DFT results

1. Ge5 S1 Te4 (R3m): r2SCAN+D4 electron density-of-states effective mass 0.94 m_0, smallest splitting between the lowest and next conduction bands near the conduction band minimum 0.26 eV, minimum directional electron effective mass 0.11 m_0, heaviest principal electron mass 0.36 m_0, energy of the next band above the CBM at the same k-point, relative to the CBM 0.46 eV, density of states effective mass of holes mdh 1.84 m_0
2. MgPd2Si (Fm-3m): r2SCAN meta-GGA net magnetic moment μ 0.0 μ_B/atom
3. Bi1 In1 Te3 (R3m): HSE06+D3 ΔEf -0.3 eV/atom
4. As2 Mn1 (I2₁2₁2₁): r2SCAN+rVV10 mh* along the heaviest direction 2.02 m_0, splitting between the top two valence bands at the VBM 0.27 eV, smallest splitting between the lowest and next conduction bands near the conduction band minimum 0.36 eV, minimum energy spacing between the highest and second-highest valence bands near the band edge 0.19 eV